With rMS-RPBEl, we obtain for orthorhombic In2AlGaP2As2 (Ima2, No. 46) (remark: doubtful: it includes the strain energy of another functional's geometry) a formation energy of -0.32 eV per atom.
With LDA, we obtain for orthorhombic IrCuO4 (Cmmm, No. 65) (remark: doubtful: it includes the strain energy of another functional's geometry) a formation energy of -1.08 eV per atom.
With r2SCAN+rVV10, we obtain for trigonal SiP4Se7 (P-3m1, No. 164) a formation energy of 0.08 eV per atom.
With PET-MAD-S 1.6 (machine-learned potential), we obtain for rhombohedral Al7As3Sb4 (R3, No. 146) a formation energy of -0.39 eV per atom.
With PET-MAD-S 1.6 (machine-learned potential), we obtain for trigonal Ca3Au2Zn2Sb4 (P-3m1, No. 164) a formation energy of -0.74 eV per atom.
With vdW-DF-cx, we obtain for orthorhombic Pd2Pt6Zr (Imm2, No. 44) (remark: doubtful: it includes the strain energy of another functional's geometry) a formation energy of -0.52 eV per atom.
Calculations on monoclinic Ga2Al4P3As3 (Cm, No. 8) with r²SCAN yield a formation energy of -0.62 eV per atom.
With RPA@r2SCAN, we obtain for tetragonal W3Al (P4/mmm, No. 123) a formation energy of 0.15 eV per atom.
Calculations on monoclinic BaMo2O5 (C2/m, No. 12) with r²SCAN yield a formation energy of -2.41 eV per atom.
Calculations on monoclinic LuZrFeGe2 (C2/m, No. 12) with r2SCAN+rVV10 yield a formation energy of -0.63 eV per atom.
Calculations on NiFe6Ge6 (Immm) with SOGGA (remark: doubtful: it includes the strain energy of another functional's geometry) yield a formation energy of -0.16 eV per atom.
With N12, we obtain for cubic AgRu7 (Fm-3m, No. 225) a formation energy of 0.38 eV per atom.
With HSE, we obtain for trigonal RbHgTlCl6 (P312, No. 149) a formation energy of -1.03 eV per atom.
Calculations on Hf4RuN4 (I4/m) with GGA-PBEsol yield a formation energy of -1.51 eV per atom.
Calculations on Ti2TaFe (P4/mmm) with LDA (remark: doubtful: it includes the strain energy of another functional's geometry) yield a formation energy of -0.18 eV per atom.
With PET-OMat-S (machine-learned potential), we obtain for tetragonal SrPbZn2Cl8 (I-4, No. 82) a formation energy of -1.66 eV per atom.
With PET-OMat-S (machine-learned potential), we obtain for hexagonal Y3Au2Ag3 (P-62m, No. 189) a formation energy of -0.58 eV per atom.
Calculations on rhombohedral NaYIn2I6 (R3, No. 146) with r2SCAN-L (remark: doubtful: it includes the strain energy of another functional's geometry) yield a formation energy of -1.26 eV per atom.
With rev-vdW-DF2, we obtain for WSe3 (P4/mbm) a formation energy of 0.10 eV per atom.
With SG4, we obtain for rhombohedral Hg3MgSTe3 (R3m, No. 160) a formation energy of -0.24 eV per atom.
Calculations on hexagonal BiTlSeTe (P-6m2, No. 187) with BEEF-vdW yield a formation energy of -0.39 eV per atom.
Calculations on tetragonal Mn4Fe2GeSi (P-4m2, No. 115) with GGA-PBEsol (remark: doubtful) yield a formation energy of -0.32 eV per atom.
Calculations on rhombohedral TiIrO3 (R3c, No. 161) with GGA-PBEsol yield a formation energy of -1.73 eV per atom.
With r²SCAN, we obtain for monoclinic Cu2CdSiSSe3 (Cm, No. 8) a formation energy of -0.52 eV per atom.
With GGA-PBEsol, we obtain for tetragonal La2Pd3CuAl4 (P-4m2, No. 115) a formation energy of -0.73 eV per atom.
With LDA, we obtain for tetragonal Sc2FeIr (P4/mmm, No. 123) (remark: doubtful: it includes the strain energy of another functional's geometry) a formation energy of -0.57 eV per atom.
Calculations on Ta3Nb3Pt2 (Pmm2) with TM yield a formation energy of -0.40 eV per atom.
Calculations on trigonal Ba3FeTa2O9 (P-3m1, No. 164) with r2SCAN+rVV10 yield a formation energy of -3.13 eV per atom.
Calculations on tetragonal MnFe5Ni2 (P42/mmc, No. 131) with SOGGA (remark: doubtful: it includes the strain energy of another functional's geometry) yield a formation energy of 0.15 eV per atom.
With PET-OMat-S (machine-learned potential), we obtain for CaPtP (Pmc21) a formation energy of -1.12 eV per atom.
With SevenNet-0+D3(BJ) (machine-learned potential), we obtain for monoclinic C4H7N3S2 (P21/c, No. 14) (remark: doubtful: it relaxed to a cell whose proportions differ from the given one's by over 8%) a formation energy of -0.10 eV per atom.
With optB88-vdW, we obtain for rhombohedral Al2SbBi (R-3m, No. 166) (remark: doubtful: it includes the strain energy of another functional's geometry) a formation energy of 0.06 eV per atom.